First-principles data

compound; system; functional; remark; result
bare Ru(0001); reaction HBpin → B(pin)* + H* (HBpin = pinacolborane), 1.01 nm² cell; rev-vdW-DF2//r2SCAN+rVV10; not checked against measurements; reaction energy to the adsorbed products, relative to the separated reactants -1.69 eV
reaction N2H4* + Br* → NH2NH* + HBr* on the Mo(321) surface; -; optB88-vdW//rev-vdW-DF2; not checked against measurements; ΔE_rxn (species adsorbed separately) 1.62 eV